Simulation summary

We ran rev-vdW-DF2 on Ga2Se5 (space group #12) and found that its magnetic moment per atom is 0.00 μB/atom.
When Zr2AlN (space group P63/mmc) is calculated with DFT (r2SCAN), the enthalpy of formation is -1.20 eV/atom.
We ran r²SCAN+U on brownmillerite Sr2Fe2O5 (space group #46) and found that its magnetic moment per atom is 0.00 μB/atom.
We ran DFT (r2SCAN) on La2Ni4CuB4 (space group #12) and found that its room-temperature resistivity is 86.2 micro-ohm cm.
We ran r²SCAN+U on NiPdF6 (space group #148) and found that its computed electronic band gap is 2.14 eV.
We ran DFT (r2SCAN) on La3Rh7Pd2 (space group R-3m) and found that its enthalpy of formation is -0.60 eV/atom.
We ran r²SCAN+rVV10 on TiSn4O10 (space group #2) and found that its calculated density is 6.47 g/cc, its energy above the convex hull of competing phases is 20 meV per atom and its E_coh is 5.37 eV/atom.
When YNbN2 (space group #194) is calculated with DFT (r2SCAN), the computed electronic band gap is 0.07 eV.